With ωB97X-D3(BJ), we obtain for the prereactive complex in the gas-phase abstraction reaction of TaF5 with GeH3 forming TaF4 and GeH3F (multiplicity = 2) an entropy minus the summed entropies of the isolated reactants, all at 1 bar and 298 K of -133.5 J/(mol K), a Ta–Ge distance for the extra bond between the two reactants of 3.03 angstrom, a Ta–Ge Mayer BO (additional inter-reactant bond) of 0.33, a net Hirshfeld charge on the first reactant moiety of -0.21 e and a fragment spin population of reactant 1 of 0.31.
Calculations on TiF4 + SiCl(CH3)3 → TiClF3 + SiF(CH3)3 (gas-phase ligand exchange) with PBE0-D3(BJ)//ωB97X-D3(BJ) (remark: not checked against measurements) yield a molar reaction enthalpy ΔrH at T = 298 K of -8.5 kJ/mol.
With r2SCAN+rVV10//rev-vdW-DF2, we obtain for the reaction Ru(Me-amd)2(CO)2(g) + Al(CH3CH(CH2)CH3)3(g) → RuAl(s) + 3 CH3C(CH2)CH3(g) + 4/3 CH3CCH(g) + 4 HCN(g) + 2 CO(g) + 35/6 H2(g) (Me-amd: N,N'-dimethylacetamidinate) (remark: this method missed its lab check, putting depositions too far uphill) a ΔE_elec of reaction of 13.58 eV, a ΔG at 200 °C with each gas at 1 bar of 1.95 eV, a ΔG at 300 °C with each gas at 1 bar of -0.08 eV and a ΔG at 400 °C with each gas at 1 bar of -2.11 eV.
With ωB97M-V/C-PCM//B3LYP-D4, we obtain for Si nitride Si-N scission by H3PO4 (Si(NH2)3-NH2 cluster, aqueous phase) (associative pathway, 4 additional explicit waters, etchant concentration 1 mol/L) (remark: this method missed its lab check; the change with temperature is unreliable; ωB97M-V's Si-N barriers are far below those from measured etch rates) a log10 of the Eyring rate constant per bond (s⁻¹) at 80 °C and 1 M etchant of 4.3 and a log10 of the Eyring rate constant per bond (s⁻¹) at 160 °C and 1 M etchant of 5.9.
With transition-state theory with Eckart tunneling on PBE0-D3(BJ)//ωB97X-D3(BJ), we obtain for SiCl3CH3 + Al(CH3)3 → SiCl2(CH3)2 + Al(CH3)2Cl (gas-phase ligand exchange) (remark: not checked against measurements) a base-10 logarithm of the limiting high-pressure rate constant k∞ in cm³ molecule⁻¹ s⁻¹ at 100 °C of -25.8, a base-10 logarithm of the limiting high-pressure rate constant k∞ in cm³ molecule⁻¹ s⁻¹ at 200 °C of -23.7, a base-10 logarithm of the limiting high-pressure rate constant k∞ in cm³ molecule⁻¹ s⁻¹ at 300 °C of -22.2 and a base-10 logarithm of the limiting high-pressure rate constant k∞ in cm³ molecule⁻¹ s⁻¹ at 400 °C of -21.1.
Calculations on Ca_{Ga}-H_{i} in beta-gallium(III) oxide (charge +1, spin 1/2, on the Ga site with 6 O at a mean 2.00 Å, about C1 symmetry, nucleus: O with 3 Ga at 1.86 to 1.95 Å, 2.77 Å from the atom with the most spin) with PBEsol on HSE06 geometries yield an isotropic part of the ¹⁷O hyperfine tensor of -5.03 MHz, an axial component of the ¹⁷O hyperfine tensor, (A∥ − A_iso)/2 of -11.1 MHz, a ¹⁷O CQ of 5.83 MHz and an atomic spin population (Voronoi partitioning) of 0.069 electrons.
With rev-vdW-DF2, we obtain for an ordered monolayer of the phosphonic acid C11H26NO3P (R-PO(OH)2 → RPO3H* + H*, R = 11-aminoundecyl, H* on a surface anion) on unfunctionalized AlN(10-10) (areal density 2.59 nm⁻², 2-molecule supercell) (remark: this kind of calculation missed its lab check; protons moved, so the layer isn't quite the equation's product) a film thickness from the topmost atom of the uncoated substrate to the topmost atom of the monolayer, ignoring hydrogen of 9.6 angstrom.
With HSE, we obtain for near-interface As vacancy in Al2O3/In0.5Ga0.5As(110) (site 5.0 Å inside In0.5Ga0.5As from interface 1, where the upper (110) face of In0.5Ga0.5As meets Al2O3, with 2 Ga and 2 In nearest neighbours) (remark: one site in one model) a total spin moment in charge state +1 of 0.00 μB and a shortest distance between In atoms on opposite sides of the vacancy, charge state +1 of 3.14 angstrom.